Computed values

At the r2SCAN level, Bi2Au (Pa-3, #205) shows a 300 K resistivity of 8-nm-wide square nanowires calculated with the r²SCAN functional of 55.3 μΩ cm.
At the r2SCAN level, Ti3MgN4 (Cmmm, #65) shows a resistivity–MFP product of 11.1 10⁻¹⁶ Ω m², a resistivity times electron mean free path along the axis where the product is smallest of 10.9 10⁻¹⁶ Ω m², a (ρλ)_max (worst axis) of 11.4 10⁻¹⁶ Ω m² and a transport spin polarisation P_t (negative for minority spin) of 0.00 %.
At the r2SCAN level, Ga4NiDy (Cmcm, #63) shows a volume of 17 Å3/atom.
According to r2SCAN+U, RuAu2CuO4 (P2/m, #10) has a volume of 13 Å3/atom.
At the isotropic Eliashberg theory in PBEsol level, rock-salt NbC (Fm-3m, #225) shows a T_c (isotropic Migdal–Eliashberg) of 11.3 K. When it is measured, the superconducting temperature is 12 K (NaCl type, 0.5-3% vacancies).
According to r2SCAN+rVV10, KNa2ErI6 (C2) has a formation energy from the elements of -1.5 eV/atom.
According to HSE06, Sr2La2O5 (Cmcm) has a theoretical minimum direct band gap of 4.58 eV and a theoretical band gap with SOC of 4.48 eV.
At the r2SCAN+rVV10 level, the (21-32) surface plane of Sn2InTe3 (P-3m1, #164) shows a vacuum work function of 4.4 eV.
At the AMSET without the carriers' screening of phonons (r2SCAN's bands fitted to HSE06's, with spin-orbit coupling) level, AgGaTe2 (I-42d) shows a Fröhlich scattering fraction for holes in the impurity-free crystal at 600 K of 92 %, a ratio of the maximum p-type power factor along the best axis to the worst-axis power factor at the same carrier concentration (AMSET, 600 K) of 1.2, a maximum p-type power factor along the best axis at 600 K from AMSET of 19.4 μW/(cm K²), a p-type conductivity at p = 10¹⁹ cm⁻³ and 600 K (AMSET) of 70 S/cm and a hole drift mobility μ computed using AMSET at a carrier density of 10¹⁹ cm⁻³ and 600 K of 44 cm²/(V s).
At the PBEsol+DMFT at 600 K with no U on the anions, paramagnetic, at long wavelengths level, FeMg3O4 (C2/m, #12) shows a long-wavelength refractive index from DMFT of 1.859.
At the HSEsol level, zinc-blende AlAs (F-43m) shows a static ε_r of 10. Experimentally, AlAs (F-43m) has a static permittivity of 10.06 (zincblende).
At the PBEsol level, ScGe (Cmcm, #63) shows a phonon-limited electrical resistivity at 300 K in the lowest-resistivity direction of 9.88 μΩ cm, a ratio of the largest to the smallest principal resistivity of 5.64, a Ziman resistivity ρ_e-ph at T = 77 K of 2.35 μΩ cm, a relative temperature coefficient of the electron-phonon resistivity, d(ln ρ)/dT, at 300 K of 0.379 % per K, a Drude scattering time τ at 300 K of 16.3 fs and a plasma frequency (PBEsol) of 3.91 eV.
At the HSE06 level, Sc2GeTe4 (C2/m) (temperature: 300) shows a HSE06 lattice thermal conductivity κ_lat in the c direction at 300 K from the phonon Boltzmann equation of 0.84 W m-1 K-1.
According to r2SCAN, Co7Ni2 (Cmcm) has a shear modulus μ of 95 GPa and an elastic modulus of 250 GPa.
According to r2SCAN, Al4SiC4 (Pnma, #62) (temperature: 300) has a c-axis phonon thermal conductivity κ_ph at T = 300 K (Boltzmann transport equation, r²SCAN meta-GGA) of 16.55 W m-1 K-1.
At the r2SCAN level, the (001) surface of ScTi2N3 (I4/mmm) shows a γ_surf of 1.4 J/m².
According to r2SCAN, GaTi4C2 (Cmcm, #63) has a shear modulus μ of 121 GPa and an elastic modulus of 295 GPa.
At the rev-vdW-DF2 level, ScBiS3 (Pnma, #62) shows a calculated density of 5.22 g/cc and an energy above the convex hull of competing phases of 19 meV atom⁻¹.
According to r2SCAN, Sr2K3SbO6 (C2/m, #12) has a volume of 17 Å3/atom.
According to r2SCAN, on the structure from HSEsol, of the electrons alone, at long wavelengths, TaTl3Se4 (I-43m, #217) has an index of refraction computed with r²SCAN of 2.703 and an optical birefringence from the r2SCAN functional of 0.000.
According to r2SCAN+rVV10, chalcopyrite MgSnAs2 (I-42d) has a lattice thermal conductivity along the most conductive direction at 300 K (BTE, r2SCAN) of 13.44 W m-1 K-1.
According to r2SCAN, CrRb2O3 (C2/c, #15) (remark: the magnetic order is undecided) has a net magnetization of 0.3 Bohr magnetons per atom.
According to r2SCAN+U, the (11-3) surface of NiIn2GeO6 (P21/c) has a γ_surf of 1.4 J/m².
According to r2SCAN, CdMg2Se2S (Cmc2_1, #36) has a BTE-calculated LTC along the a axis at 300 K using r2SCAN of 6.07 W m-1 K-1, a lattice thermal conductivity along the b axis at 300 K (BTE, r2SCAN) of 6.13 W m-1 K-1, a c-axis phonon thermal conductivity κ_ph at T = 300 K (Boltzmann transport equation, r²SCAN meta-GGA) of 7.26 W m-1 K-1, a phonon mean free path at which the normalized cumulative κ_L reaches 0.5 (BTE with r2SCAN, T = 300 K) of 139.8 nm, a direction-averaged phonon thermal conductivity of the isotopically pure crystal at 300 K from the Boltzmann transport equation with r2SCAN of 6.67 W m-1 K-1 and a four-phonon scattering rate of heat-carrying phonons normalized to their total rate at 300 K (Boltzmann equation, r2SCAN functional) of 13.1 %.
According to r2SCAN+rVV10, HgAl2S4 (Fd-3m) has a lattice thermal conductivity along the most conductive direction at 300 K (BTE, r2SCAN) of 3.84 W m-1 K-1.
According to r2SCAN, Sc2NaS3 (P6_3/mmc, #194) has an incompressibility of 67 GPa.
According to Meep, on r2SCAN, AlPu2Si2 (P4/mbm, #127) has a WGP extinction ratio at 248 nm of 30.1 dB and a transmittance of the wire-grid polariser at a wavelength of 248 nm of 47 %.
According to Meep, on r2SCAN, B32 InNa has an image contrast of the mask's dense lines of 96.4 % and a mask's best-focus shift between two pitches of 21.8 nm.
At the r2SCAN with independent particles and r2SCANh's gap level, Cu2AlBSe4 (I-4) (gap: own, wavelength: 589, thickness: 500) shows a variation of the optical absorption onset with polarisation of 0.15 eV, an α at λ = 589 nm of 0.00 per μm, a theoretical maximum solar cell efficiency for a film 500 nm thick of 8.5 % and an ion-clamped dielectric constant within the independent-particle approximation (IPA) of 7.15.
At the r2SCAN level, BaSr2UN4 (Fmm2) shows a BTE-calculated LTC along the a axis at 300 K using r2SCAN of 3.28 W m-1 K-1, a lattice thermal conductivity along the b axis at 300 K (BTE, r2SCAN) of 5.66 W m-1 K-1, a c-axis phonon thermal conductivity κ_ph at T = 300 K (Boltzmann transport equation, r²SCAN meta-GGA) of 2.66 W m-1 K-1, a phonon mean free path at which the normalized cumulative κ_L reaches 0.5 (BTE with r2SCAN, T = 300 K) of 24.9 nm, a direction-averaged phonon thermal conductivity of the isotopically pure crystal at 300 K from the Boltzmann transport equation with r2SCAN of 3.87 W m-1 K-1 and a four-phonon scattering rate of heat-carrying phonons normalized to their total rate at 300 K (Boltzmann equation, r2SCAN functional) of 11.3 %.
At the r2SCANh level, ZnBa3O4 (R-3c, #167) shows a static ε_r of 22.
At the r2SCAN level, wurtzite CdS (P6_3mc, #186) shows a shear modulus μ of 17 GPa and an elastic modulus of 47 GPa. As measured, CdS (P63mc) has a shear modulus of 15 GPa (hexagonal, 293 K, polycrystal average from single-crystal data) and a Young's modulus of 45 GPa.